DFT results

Al4PAs3 (Pmm2, orthorhombic) / PBE / theoretical electronic band gap 1.31 eV